The (11-2) face of TiGaAcSrO6 (P21/m, no. 11) was studied in r2SCAN, where its surface energy per unit area equals 1.3 J/m2.

The (02-21) face of Bi4Ir3NiHf3Lu (R3m, no. 160) (spin-restricted) was studied in r2SCAN+rVV10, where its surface energy per unit area equals 1.8 J/m2.

The (0001) surface of Sc2Cu3Zn8Al6 (R-3m) was studied in PBEsol, where its surface energy per unit area equals 1.2 J/m2.

The (10-11) face of FeMn3Si4 (R3, no. 146) was studied in r2SCAN, where its surface energy per unit area equals 1.8 J/m2.